Computed values

Within B2GP-PLYP-D3(BJ)//ωB97X-D3(BJ), the gas-phase dissociative ionization e⁻ + TiCl2(NMe2)2 → TiCl2(NMe2) + NMe2⁺ (rearranged) + 2 e⁻ (remark: not checked against measurements) is found to have a thermochemical threshold energy at 0 K of 9.16 eV.
Within PBE0-D3(BJ)//ωB97X-D3(BJ), the gas-phase dissociative ionization e⁻ + Hf(NMe2)3(O2CH) → Hf(NMe2)3⁺ + O2CH + 2 e⁻ (remark: not checked against measurements) is found to have a thermochemical threshold energy at 0 K of 10.92 eV.
Within r2SCAN-D4//ωB97X-D3(BJ), the gas-phase ion-pair formation e⁻ + Cu(hfac)2 → Cu(hfac)⁺ + hfac⁻ + e⁻ (hfac: hexafluoroacetylacetonato) (remark: not checked against measurements) is found to have a thermochemical threshold energy at 0 K of 8.01 eV.
the gas-phase dissociative electron attachment e⁻ + VH(NHMe)3 → VH(NHMe)2⁻ + NHMe was studied in B2GP-PLYP-D3(BJ)//ωB97X-D3(BJ) (remark: not checked against measurements), where its thermochemical threshold energy at 0 K equals 2.77 eV.
the gas-phase dissociative ionization e⁻ + Al(NMe2) → Al + NMe2⁺ (rearranged) + 2 e⁻ was studied in r2SCAN-D4//ωB97X-D3(BJ) (remark: not checked against measurements), where its thermochemical threshold energy at 0 K equals 9.52 eV.
the gas-phase ion-pair formation e⁻ + AsMe2Ph → AsMe2⁺ + Ph⁻ + e⁻ was studied in CCSD(T)//ωB97X-D3(BJ) (remark: not checked against measurements), where its thermochemical threshold energy at 0 K equals 10.01 eV.
the gas-phase dissociative ionization e⁻ + WO2(OtBu)2 → WO2(OtBu) + OtBu⁺ (rearranged) + 2 e⁻ was studied in PBE0-D3(BJ)//ωB97X-D3(BJ) (remark: not checked against measurements), where its thermochemical threshold energy at 0 K equals 10.62 eV.
the gas-phase ion-pair formation e⁻ + InMe2(iPr-amd) → InMe(iPr-amd)⁺ + CH3⁻ + e⁻ (iPr-amd: N,N'-diisopropylacetamidinato) was studied in B2GP-PLYP-D3(BJ)//ωB97X-D3(BJ) (remark: not checked against measurements), where its thermochemical threshold energy at 0 K equals 8.03 eV.
Within B2GP-PLYP-D3(BJ)//ωB97X-D3(BJ), the gas-phase dissociative ionization e⁻ + SiH(NMe2) → SiH + NMe2⁺ (rearranged) + 2 e⁻ (remark: not checked against measurements) is found to have a thermochemical threshold energy at 0 K of 9.80 eV.
the gas-phase dissociative ionization e⁻ + MnCp(CO)2(PH3) → Mn(CO)2(PH3)⁺ + Cp + 2 e⁻ was studied in B2GP-PLYP-D3(BJ)//ωB97X-D3(BJ) (remark: not checked against measurements; the double hybrid and the other functionals disagree), where its thermochemical threshold energy at 0 K equals 11.96 eV.
the gas-phase ion-pair formation e⁻ + V(NMe2)3 → V(NMe2)2⁻ + NMe2⁺ (rearranged) + e⁻ was studied in PBE0-D3(BJ)//ωB97X-D3(BJ) (remark: not checked against measurements; a ground state's spin is unsure), where its thermochemical threshold energy at 0 K equals 8.48 eV.
the gas-phase dissociative ionization e⁻ + La(OH)(OiPr)2 → La(OiPr)2⁺ + OH + 2 e⁻ was studied in B2GP-PLYP-D3(BJ)//ωB97X-D3(BJ) (remark: not checked against measurements), where its thermochemical threshold energy at 0 K equals 9.78 eV.